DFT results

MgCr4O8 (No. 216) ((001)-plane biaxial strain: +1%) was studied in PET-OMat-S (machine-learned potential), where its volume equals 12 Å³ per atom.
VW (No. 141) was studied in DFT (PBE) (remark: doubtful), where its density of states within about 0.4 eV of the Fermi level equals 0.862 states/eV per atom.
TlAl2CAs (No. 99) was studied in rev-vdW-DF2 (remark: without LO-TO splitting), where its highest zone-center phonon frequency equals 583 cm⁻¹.
Within vdW-DF-cx, Mg2PtGa (F-43m) (on the lattice of Li2PtGa) is found to have a density of states within about 0.2 eV of the Fermi level of 0.243 states/eV per atom and a mean Fermi velocity of 10.28 10⁵ m/s.
Within SCAN, Cs2AgGaCl6 (No. 164) (uniaxial strain ε = +2.4% along [0001]) is found to have a mean electron effective mass of 0.78 electron masses.
ZrWO5 (No. 6) ((001)-plane biaxial strain: -1%) was studied in DFT (r2SCAN), where its lattice constant a equals 3.845 Å, its lattice constant b equals 3.756 Å, its lattice constant c equals 6.575 Å, its density equals 6.248 g/cm³, its mean distance to the nearest neighbour equals 1.895 Å and its shortest distance from W to its first shell of neighbours equals 1.783 Å.
Si2GeO6 (No. 21) (under uniaxial strain of +2% in the [100] direction, other dimensions fixed) was studied in DFT (PBEsol), where its calculated smallest direct gap equals 4.570 eV.
NbWO4 (I-4m2) (+0.75% uniaxial strain along [100]) was studied in DFT-LDA, where its lattice constant c equals 8.326 Å, its density equals 8.735 g/cm³, its mean distance to the nearest neighbour equals 1.970 Å, its shortest distance from O to its first shell of neighbours equals 1.964 Å, its longest distance from O to its first shell of neighbours equals 2.118 Å and its mean transverse strain equals -0.088 %.